a Si dangling bond (backed by two Si and one O) with added F near the interface of HfO2/SiO2 on Si(001), 0.5 Å into the Si from interface 4, the lower (001) face of Si against SiO2; HSE (remark: one site in one model; the site was built around H, so may be tight; a lower structure may be missing; not checked against measurements); E_bind (E_F at Si VBM, relative to interstitial F at 6.5 Å depth in Si, positive = bound) 2.73 eV; binding energy relative to interstitial F at a depth of 6.5 Å in the Si (positive if bound) with the Fermi level at Si midgap 3.54 eV; fluorine binding energy relative to its interstitial position 6.5 Å into the silicon (Fermi energy at the conduction-band minimum of Si, positive if favourable) 3.54 eV